Crystal  Space group  Case  Method  Remark  Result
EuCuAs  P63/mmc  neutral As vacancy, 24-atom cell  r²SCAN  doubtful  electronic DOS in a window of about ±0.4 eV centered on the Fermi energy 1.056 states/eV per atom; spin polarization near the Fermi level 84.42 %
EuTiO3  I4/mcm  -  GGA-PBE  -  electronic DOS in a window of about ±0.4 eV centered on the Fermi energy 0.809 states/eV per atom; spin polarization near the Fermi level 69.77 %; maximum local spin moment 6.570 μB
hcp In  -  substitutional Mg dopant, 1 out of 36  GGA-PBE  -  electronic DOS in a window of about ±0.4 eV centered on the Fermi energy 0.494 states/eV per atom
AsIn2N  R3m, no. 160  -  GGA-PBE  -  electronic DOS in a window of about ±0.4 eV centered on the Fermi energy 0.185 states/eV per atom